Calculated properties

PBE gives Al2 Ga1 In2 N6 Sc1 (Cm, No. 8) a theoretical energy band gap of 1.52 eV. rSCAN gives γ-LiAlO2 a theoretical energy band gap of 5.46 eV. PBE0@PBE gives a sheet of Hf3 S4 Se2 (Cm, No. 8) (1 layer) a theoretical energy band gap of 2.31 eV. MS2 gives B2 C1 Te1 (P3m1, No. 156) a theoretical energy band gap of 0.00 eV. PBEsol predicts that As3 In5 N2 (R3m, No. 160) has a theoretical energy band gap of 0.00 eV. PBEsol gives a (010) film of O2 Sn1 (about 12 Å thick, with Se for the outermost O) a theoretical energy band gap of 0.00 eV. PBEsol gives TiO2-B(100) surface (11.7 Å film) a theoretical energy band gap of 2.81 eV. Experiment gives TiO2 (TiO2 (B), C2/m) a band gap of 3.0 eV (n-type). r²SCAN gives Au2 Cu1(0001) surface (P-3m1, No. 164) (20.1 Å film) a theoretical energy band gap of 0.00 eV.